Computed values

Task: estimate the r2SCAN meta-GGA result for the (010) surface of Sr2La2MgSn3O12 [P1] (remark: may be polar).
Answer: γ_surf 1.4 J m⁻²

Q: What does r2SCAN meta-GGA give for the (211) surface of TiV4W [F-43m]?
A: The γ_surf is 2.8 J m⁻².

Task: estimate the r2SCAN+rVV10 result for the (012) orthorhombic BaLaCuSe3 surface [Pnma].
Answer: γ_surf 0.7 J m⁻²

Q: What does r2SCAN meta-GGA give for the (201) orthorhombic Y3ThAs4 surface [Cmmm]?
A: The γ_surf is 0.8 J m⁻².

Task: estimate the r2SCAN meta-GGA result for the (011) orthorhombic Mg3Ag2Ga9 surface [Immm].
Answer: γ_surf 0.7 J m⁻²

Q: What does r2SCAN meta-GGA give for the (001) orthorhombic YPS surface [Pnma]?
A: The γ_surf is 0.5 J m⁻².

Q: What does r2SCAN meta-GGA give for the (105) surface of BiZr2O2 [I4/mmm]?
A: The γ_surf is 0.9 J m⁻².

Task: estimate the r2SCAN meta-GGA result for the (001) orthorhombic La3GaGe3 surface [Imm2].
Answer: γ_surf 0.7 J m⁻²

Task: estimate the r2SCAN+rVV10 result for the (116) tetragonal In2PbTe surface [I-42d].
Answer: γ_surf 0.4 J m⁻²

Task: estimate the r2SCAN+rVV10 result for the (105) tetragonal CsSn2Bi2 surface [I4/mmm] (remark: perhaps lowered by a distortion).
Answer: γ_surf 0.3 J m⁻²

Task: estimate the r2SCAN+rVV10 result for the (01-13) surface of Ac3SnSe2 [P-3m1].
Answer: γ_surf 0.7 J m⁻²

Q: What does r2SCAN meta-GGA give for the (112) surface of KTbTe4 [P4/nbm] (remark: may be polar)?
A: The γ_surf is 0.4 J m⁻².

Q: What does r2SCAN+rVV10 give for the (110) tetragonal HgBeSe2 surface [I-42d]?
A: The γ_surf is 0.5 J m⁻².

Q: What does r2SCAN meta-GGA give for the (001) surface of DyNbO4 [I41/a]?
A: The γ_surf is 1.0 J m⁻².

Task: estimate the r2SCAN meta-GGA result for the (100) tetragonal Bi2O3 surface [P-42_1c].
Answer: γ_surf 0.4 J m⁻²

Task: estimate the r2SCAN+rVV10 result for the (0001) surface of InGeS [R-3m].
Answer: γ_surf 0.1 J m⁻²